Calculated properties

- initially bare Al(110), then modified (added F: 8.9 per nm²), recoil ejection of AlF from the surface, kick along the outward normal to the group AlF as a whole with ligands that it shared with its neighbours, which has 7 Al-Al and 1 F-Al bonds to the surface and whose Al lies 4.31 Å below the highest atom, 0.90 nm² cell at 0 K, one trajectory after a recoil of 6.032 eV: r2SCAN molecular dynamics Δz(AlF, t = 206.67 fs) 3.50 angstrom, Δz(AlF, t = 321.09 fs) 4.00 angstrom, Δz(AlF, t = 422.43 fs) 4.51 angstrom, Δz(AlF, t = 474.73 fs) 5.02 angstrom, Δz(AlF, t = 517.23 fs) 5.51 angstrom, Δz(AlF, t = 559.73 fs) 6.04 angstrom